## C14H4Br6N4 (space group P-1)
HSE06+D3(BJ) results
remark: doubtful
electron effective mass: 5.18 electron masses